Formula; Symmetry; System; Theory; Remark; Result
SiO(OH) + Cl⁻ channel of DEA to gaseous SiOCl(OH); -; -; ωB97M-V//ωB97X-D3(BJ); not checked against measurements; thermochemical threshold energy at 0 K 0.94 eV
ZrO2; P42/nmc; interstitial Cr; r²SCAN; this charge state isn't settled; Bader charge of the Cr atom (defect charge 0) 0.98 e
amorphous Al2O3 with 7.2 OH per nm²; -; reaction acetone → C3H5O* + H* (as an enolate), 1.11 nm² cell; r2SCAN+rVV10; "one patch of a glass that a learned potential made; other bonds change too; the slab has a lower form"; "H-O distance at the transition state (a bond that the reaction forms) 1.23 Å; O-Al distance at the transition state (a bond that the reaction forms) 1.84 Å; C-H distance at the transition state (a bond that the reaction breaks) 1.45 Å; lower bound on the transition state's imaginary frequency 1042 cm-1"
Ga-Zn-O in the amorphous phase (Ga:Zn at. ratio 1:5); -; "Zn atom (neighbours O at 1.92, 1.96 and 1.98 Å; nearest metal Zn at 2.64 Å; 2.08 Å from the defect) at an O vacancy (charge +1; the missing O was bonded to 4 Zn; nearest metals Zn at 1.7 Å, Zn at 1.9 Å, Zn at 2.1 Å, Zn at 2.5 Å and Zn at 3.4 Å)"; r²SCAN; "not checked against measurements; a learned potential made the glass; the isotropic part lacks core polarization; this form is never the stable one in HSE06"; "isotropic ⁶⁷Zn hyperfine coupling 119 MHz; principal ⁶⁷Zn hyperfine value (smallest in size) 109 MHz; principal ⁶⁷Zn hyperfine value (middle in size) 113 MHz; principal ⁶⁷Zn hyperfine value (largest in size) 136 MHz"
CuAl2; I4/mcm; point defect V(Al); r²SCAN; -; "relaxation volume (192-site supercell) -3.9 Å³; distance from the vacant site to the nearest Cu atom 2.59 Å"
Re(0001) with 3.8 Br/nm² on the terrace; -; etch step *ReBr + *Br → ReBr2(g) (the Re is an adatom, and takes Br from the terrace), 1.05 nm² surface cell; r2SCAN+rVV10; "not checked against measurements; the open-shell product is less sure"; "reaction energy (to the separated products) 6.06 eV; desorption energy of the gaseous product 5.64 eV; desorption energy of the gaseous product (from its lowest adsorbed form found) 6.14 eV"
O vacancy close to the interface of a HfO2/SiO2 gate stack on Si0.75Ge0.25(001) biaxially strained to match Si; -; in amorphous SiO2, 0.1 Å from interface 1, where SiO2 meets the top (001) surface of Si0.75Ge0.25; TASK; "one site in one model; one charge is only metastable; the same calculation in HSE06 missed its lab check"; "transition level above valence band of Si0.75Ge0.25 (0/-1) 3.09 eV; transition level above valence band of Si0.75Ge0.25 (0/-2) 2.11 eV; transition level above valence band of Si0.75Ge0.25 (-1/-2) 1.12 eV"
interstitial H near the interface of amorphous HfO2 on amorphous InGaZn4O7; -; 2.7 Å into the amorphous HfO2 from interface 1, bonded to 1 O at charge +1, bonded to 1 Ga + 1 Zn at charge -1; HSE06; "one site in one model; shallow levels aren't counted"; stable charge across the gap of amorphous InGaZn4O7 1 e
single gas-phase pair of neutral Ar and Tc atoms; -; energetically most favorable electronic state identified; scalar-relativistic r2SCAN; -; "highest occupied orbital energy (0.6 Å apart) -5.28 eV; highest occupied orbital energy (0.7 Å apart) -5.33 eV; highest occupied orbital energy (0.8 Å apart) -5.08 eV; highest occupied orbital energy (0.9 Å apart) -4.26 eV; highest occupied orbital energy (1 Å apart) -4.43 eV; highest occupied orbital energy (1.1 Å apart) -4.91 eV"
bond scission of adsorbed SiIN(CH3)2 that gives N(CH3)2* and SiI* on Si-terminated MoSi2(112) with the tetragonal crystal structure; -; -; RPBE//rev-vdW-DF2; "not checked against measurements; the surface itself rearranges"; reaction energy (each species adsorbed separately) -0.30 eV
restructured clean m-HfO2(001) after adsorption of 8.5 HBr molecules per nm²; -; removal of one surface atom as HfBr4(g), 1.05 nm² surface cell; r2SCAN+rVV10; "not checked against measurements; a rebuilt layer, which a real surface needn't reach; an upper bound"; removal energy (at the easiest site found, with any ligands taken from the surface) 2.08 eV
a-InGaZnO (In:Ga:Zn = 5:1:6); -; "In atom (neighbours O at 2.09, 2.15, 2.15, 2.16 and 2.24 Å; nearest metal Zn at 2.99 Å; 5.34 Å from the defect) at an O vacancy (charge +1; the missing O was bonded to 3 In and 1 Zn; nearest metals Zn at 1.8 Å, In at 2.3 Å, In at 2.5 Å, In at 2.8 Å and In at 2.9 Å)"; HSE06 on r2SCAN geometries; "not checked against measurements; a learned potential made the glass; it may ionize in a larger cell; this method's Ga and In couplings were 30 to 70% too small in two measured radicals; the isotropic part lacks core polarization; this form is never the stable one in HSE06"; "isotropic ¹¹⁵In hyperfine coupling 101 MHz; principal ¹¹⁵In hyperfine value (smallest in size) 97.0 MHz; principal ¹¹⁵In hyperfine value (middle in size) 98.0 MHz; principal ¹¹⁵In hyperfine value (largest in size) 107 MHz"
α-cristobalite SiO2(101) surface with 4.9 NH2/nm²; -; band of the antisymmetric N-H stretch of weakly hydrogen-bonded NH2 bonded to Si (8 modes per cell), cell area 1.6 nm²; PBEsol; "not checked against measurements; one of several forms of this termination; rough, from few k-points"; infrared intensity (per cell, summed over both in-plane directions) 290 km/mol
Ga-Zn-O in the amorphous phase (Ga:Zn at. ratio 1:2); -; "O atom (bonded to 1 Ga and 3 Zn; 3.65 Å from the defect) at an O vacancy holding one H (charge +1; as H on metal; the missing O was bonded to 4 Zn; nearest metals Zn at 1.8 Å, Zn at 2.0 Å, Zn at 2.5 Å, Zn at 3.0 Å and Ga at 3.0 Å)"; r²SCAN; "such values missed their lab check; a learned potential made the glass"; "quadrupole coupling C_Q of ¹⁷O -3.86 MHz; field-gradient asymmetry η 0.00"
[1-100] symmetric tilt grain boundary with boundary plane (11-22) in hcp Ru; -; -; r2SCAN + Landauer transport; this method missed its lab check; "specific resistance 0.392 fΩ m²; mean electron reflection probability 39.7 %; Landauer conductance per area 1.013 ×10¹⁵ S/m²"
amorphous Si3N4 with 4.3 NH2 and 4.3 NH per nm²; -; "reaction N-H* + MoO2Cl2 → N-MoO2Cl* + HCl at a full inhibitor layer of hexafluoroacetylacetone (enol) (bound by Hhfac + NH2* → C5HO2F6* + NH3; 1.7 per nm²), 1.16 nm² cell, gas at 10 Pa"; transition-state theory on HSE06-D3(BJ)//r2SCAN+rVV10; "not checked against measurements; its edge-sharing tetrahedra may be unusually reactive; one patch of a glass that a learned potential made; the slab has a lower form; with estimated vibrations"; "log10 of the net rate per site in s⁻¹, ignoring competing reactions (250 °C) -6.2; log10 of the net rate per site in s⁻¹, ignoring competing reactions (400 °C) -5.1; log10 of the net rate per site in s⁻¹, ignoring competing reactions (550 °C) -4.3"